Computed values

We ran r2SCAN meta-GGA on Sr<sub>2</sub>GaRuO<sub>6</sub>(31-1) [C2/m, monoclinic] and found that its E<sub>surf</sub> is 1.34 J m-2.